With r²SCAN, we obtain for FeRh₂Sc (P4/mmm) a ratio of absorption cross-section to particle volume for a small sphere suspended in water at wavelengths of 400 to 700 nm of 12 μm²/μm³ and a ratio of absorption cross-section to particle volume for a small sphere suspended in water at wavelengths of 700 to 1350 nm of 3.7 μm²/μm³.
Calculations on NiPu (Cmcm) with r²SCAN yield a ratio of absorption cross-section to particle volume for a small sphere suspended in water at wavelengths of 400 to 700 nm of 13 μm²/μm³ and a ratio of absorption cross-section to particle volume for a small sphere suspended in water at wavelengths of 700 to 1350 nm of 4.4 μm²/μm³.
With r²SCAN, we obtain for Fe₅V₃ (Im-3m) a ratio of absorption cross-section to particle volume for a small sphere suspended in water at wavelengths of 400 to 700 nm of 10 μm²/μm³ and a ratio of absorption cross-section to particle volume for a small sphere suspended in water at wavelengths of 700 to 1350 nm of 4.4 μm²/μm³.
Calculations on AsAu₇ (Fm-3m) with r²SCAN yield a ratio of absorption cross-section to particle volume for a small sphere suspended in water at wavelengths of 400 to 700 nm of 18 μm²/μm³ and a ratio of absorption cross-section to particle volume for a small sphere suspended in water at wavelengths of 700 to 1350 nm of 3.1 μm²/μm³.
Calculations on InPdTb (P-62m) with r²SCAN yield a ratio of absorption cross-section to particle volume for a small sphere suspended in water at wavelengths of 400 to 700 nm of 17 μm²/μm³ and a ratio of absorption cross-section to particle volume for a small sphere suspended in water at wavelengths of 700 to 1350 nm of 6.5 μm²/μm³.
Calculations on CaSe₈Sr₃Y₃ (R-3m) with r2SCAN+rVV10 yield a ratio of absorption cross-section to particle volume for a small sphere suspended in water at wavelengths of 400 to 700 nm of 0.80 μm²/μm³ and a ratio of absorption cross-section to particle volume for a small sphere suspended in water at wavelengths of 700 to 1350 nm of 3.7 μm²/μm³.
Calculations on Au₄CaGa₃Sr₂ (P-4m2) with r²SCAN yield a ratio of absorption cross-section to particle volume for a small sphere suspended in water at wavelengths of 400 to 700 nm of 24 μm²/μm³ and a ratio of absorption cross-section to particle volume for a small sphere suspended in water at wavelengths of 700 to 1350 nm of 5.5 μm²/μm³.
Calculations on Ru3S8 (R-3) with r²SCAN yield a ratio of absorption cross-section to particle volume for a small sphere suspended in water at wavelengths of 400 to 700 nm of 5.8 μm²/μm³ and a ratio of absorption cross-section to particle volume for a small sphere suspended in water at wavelengths of 700 to 1350 nm of 3.8 μm²/μm³.
With r²SCAN, we obtain for Ca₂CuNNi (P4/mmm) a ratio of absorption cross-section to particle volume for a small sphere suspended in water at wavelengths of 400 to 700 nm of 26 μm²/μm³ and a ratio of absorption cross-section to particle volume for a small sphere suspended in water at wavelengths of 700 to 1350 nm of 5.6 μm²/μm³.
Calculations on Ag₂In₃Mg₃Ni (P-62m) with r²SCAN yield a ratio of absorption cross-section to particle volume for a small sphere suspended in water at wavelengths of 400 to 700 nm of 9.7 μm²/μm³ and a ratio of absorption cross-section to particle volume for a small sphere suspended in water at wavelengths of 700 to 1350 nm of 4.3 μm²/μm³.
Calculations on AuNiZn₆ (C2/m) with r²SCAN yield a ratio of absorption cross-section to particle volume for a small sphere suspended in water at wavelengths of 400 to 700 nm of 12 μm²/μm³ and a ratio of absorption cross-section to particle volume for a small sphere suspended in water at wavelengths of 700 to 1350 nm of 3.8 μm²/μm³.
With r²SCAN, we obtain for CuScTiS4 (Imma) a ratio of absorption cross-section to particle volume for a small sphere suspended in water at wavelengths of 400 to 700 nm of 16 μm²/μm³ and a ratio of absorption cross-section to particle volume for a small sphere suspended in water at wavelengths of 700 to 1350 nm of 3.8 μm²/μm³.
With r²SCAN, we obtain for NiPt3Cu12 (P4/mmm) a ratio of absorption cross-section to particle volume for a small sphere suspended in water at wavelengths of 400 to 700 nm of 18 μm²/μm³ and a ratio of absorption cross-section to particle volume for a small sphere suspended in water at wavelengths of 700 to 1350 nm of 4.3 μm²/μm³.
With r²SCAN, we obtain for Cu₄InPd₁₅ (P4/mmm) a ratio of absorption cross-section to particle volume for a small sphere suspended in water at wavelengths of 400 to 700 nm of 18 μm²/μm³ and a ratio of absorption cross-section to particle volume for a small sphere suspended in water at wavelengths of 700 to 1350 nm of 3.8 μm²/μm³.
With r²SCAN, we obtain for Ir₂La₄S (C2/m) a ratio of absorption cross-section to particle volume for a small sphere suspended in water at wavelengths of 400 to 700 nm of 12 μm²/μm³ and a ratio of absorption cross-section to particle volume for a small sphere suspended in water at wavelengths of 700 to 1350 nm of 9.7 μm²/μm³.
Calculations on Ga₃LaRu₂ (Cmcm) with r²SCAN yield a ratio of absorption cross-section to particle volume for a small sphere suspended in water at wavelengths of 400 to 700 nm of 21 μm²/μm³ and a ratio of absorption cross-section to particle volume for a small sphere suspended in water at wavelengths of 700 to 1350 nm of 5.8 μm²/μm³.